{"compound": "(11-20) CuZnOS surface", "space_group": "P3m1, no. 156", "system": "thickness t = 10.0 Å", "method": "PBEsol+U", "DOS near EF (about ±0.2 eV) [states/eV per atom]": 0.468}
{"compound": "NpOSe", "space_group": "P4/nmm, no. 129", "system": "phosphorus incorporated on the selenium sublattice (PSe), site fraction 1/8", "method": "HSE12s", "total magnetic moment per cell [Bohr magnetons]": 23.26, "largest atomic spin magnetic moment [Bohr magnetons]": 2.895}
{"compound": "(110) Bi2Pd surface", "space_group": "Fm-3m, no. 225", "system": "thickness t = 14.3 Å", "method": "DFT (LDA)", "remark": "doubtful: it includes the strain energy of another functional's geometry", "specific surface energy [J/m^2]": 0.75}
{"compound": "(110) Mg3Sc4Rh surface", "space_group": "P4/mmm, no. 123", "system": "thickness t = 9.2 Å", "method": "r2SCAN+D3(BJ)-ATM", "remark": "doubtful", "magnetization M [μ_B/atom]": 0.19}
{"compound": "(100) Ba2PbF6 surface", "space_group": "Immm, no. 71", "system": "thickness t = 8.6 Å", "method": "hybrid DFT (HSE06)", "conduction band minimum below the vacuum level [eV]": 0.62}
{"compound": "VNbW2O10", "space_group": "P4mm, no. 99", "system": "neutral oxygen monovacancy (v_{O}) (next to 1 Nb), 28-atom host supercell", "method": "DFT-PBEsol", "DOS near EF (about ±0.4 eV) [states/eV per atom]": 0.331, "degree of spin polarisation around EF [%]": 13.15, "largest atomic spin magnetic moment [Bohr magnetons]": 0.517}
{"compound": "(11-20) BaNiCu2 surface", "space_group": "R-3m, no. 166", "system": "thickness t = 8.3 Å", "method": "HISS", "WF [eV]": 2.73}
{"compound": "Zr10Ti2PdIn3", "space_group": "Pmm2", "system": "far pair", "method": "DFT (r2SCAN)", "closest separation of the Ti atom pair [Å]": 6.758}
{"compound": "MoVS3Te", "space_group": "P-6m2, no. 187", "system": "tungsten incorporated on the molybdenum sublattice (W_{Mo}) (next to 6 S), site fraction 1/6", "method": "DFT (r2SCAN)", "remark": "doubtful: it includes the strain energy of another functional's geometry", "substitutional energy [eV]": 0.19}
{"compound": "M-yttrium orthoniobate", "system": "copper incorporated on the niobium sublattice (CuNb), site fraction 1/4", "method": "hybrid DFT (HSE06)", "calculated maximum bandgap in the neighbourhood of the Fermi energy [eV]": 3.137, "calculated electronic gap between occupied and empty levels [eV]": 1.662, "expt.": "undoped YNbO4 (C2/c): band gap = 4.1 eV"}
{"compound": "Pd2Ge", "space_group": "P31m", "method": "HSEsol", "DOS near EF (about ±0.4 eV) [states/eV per atom]": 0.173}
{"compound": "Mn2Hf2ZrS8", "space_group": "C2, no. 5", "method": "hybrid DFT (HSE06)", "largest atomic spin magnetic moment [Bohr magnetons]": 4.498, "ΔH_mix relative to Mn2Zr3S8 (C2/m) and Mn2Hf3S8 (C2/m) [meV per atom]": -0.933}
{"compound": "RuRh", "space_group": "P-3m1, no. 164", "method": "hybrid DFT (HSE06)", "remark": "doubtful: it includes the strain energy of another functional's geometry", "heat of formation [eV/atom]": 0.01}
{"compound": "Sc6Al2CO", "space_group": "Fm-3m, no. 225", "system": "neutral scandium monovacancy (VSc), 30-atom host supercell", "method": "DFT (r2SCAN)", "DOS near EF (about ±0.4 eV) [states/eV per atom]": 0.431}
{"compound": "HgZn2S2Se", "space_group": "R3m, no. 160", "system": "neutral zinc-on-mercury antisite (ZnHg), relative to the pure elements, supercell of 24 atoms", "method": "MACE-MPA-0 (machine-learned potential)", "E_form [eV]": -1.25}
{"compound": "Mo3Al2C", "space_group": "P4132, no. 213", "system": "silicon incorporated on the aluminum sublattice (SiAl), site fraction 1/8", "method": "DFT (LDA)", "remark": "doubtful: it includes the strain energy of another functional's geometry", "substitutional energy [eV]": -0.06}
{"compound": "Cs2SnF6", "space_group": "Fm-3m", "method": "vdW-DF3-opt1", "heat of formation [eV/atom]": -2.93}
{"compound": "ordered Hf0.75Zr0.25S1.75Se0.25", "space_group": "Pm, no. 6", "system": "neutral sulfur monovacancy (VS) (site 1 of 7), relative to the pure elements, supercell of 24 atoms", "method": "rVV10", "E_form [eV]": 4.29}
{"compound": "YGa3Al2", "space_group": "P-3m1", "system": "(11-20) surface, 11.3 Å film", "method": "hybrid DFT (HSE06)", "calculated VBM–CBM gap [eV]": 0.00}
{"compound": "PdCuZnAl", "space_group": "P4mm", "system": "(110) surface, 6.4 Å film", "method": "MACE-MPA-0 (machine-learned potential)", "specific surface energy [J/m^2]": 1.06}
{"compound": "Sr2CuGe2O7", "space_group": "P-421m", "system": "(100) surface, 12.4 Å film", "method": "r2SCAN+D3(BJ)", "conduction band minimum below the vacuum level [eV]": 3.72}
{"compound": "Tl6SI4", "space_group": "P4/mnc", "system": "In substituting for Tl (site 1 of 2), 1 in 24", "method": "DFT (r2SCAN)", "substitutional energy [eV]": 0.32}
{"compound": "(10-10) U2Ni3Al surface", "space_group": "P63/mmc, no. 194", "system": "thickness t = 8.9 Å", "method": "DFT-PBEsol", "specific surface energy [J/m^2]": 2.13}
{"compound": "ErFe2B2", "space_group": "I4/mmm, no. 139", "method": "TM", "DOS near EF (about ±0.2 eV) [states/eV per atom]": 1.583, "degree of spin polarisation around EF [%]": -78.03, "largest atomic spin magnetic moment [Bohr magnetons]": 2.686}